First-principles data

Formula	Symmetry	System	Functional	Remark	Surface energy [J/m2]
CaScAuTe3	P21/m	(100) surface, 7.8 Å film	HSE	doubtful: it includes the strain energy of another functional's geometry	0.60
rhombohedral Pt₂AgCu₄	R3m, no. 160	(11-20) facet, 5.4 Å thin film	BEEF-vdW	doubtful: it includes the strain energy of another functional's geometry	1.48
MoPt4	I4/m	(100) surface, 15.5 Å film	r²SCAN+SOC	doubtful: it includes the strain energy of another functional's geometry	2.65
tetragonal WMoSi₂	P4mm, no. 99	(110) facet, 8.9 Å thin film	optB86b-vdW	doubtful: it includes the strain energy of another functional's geometry	2.50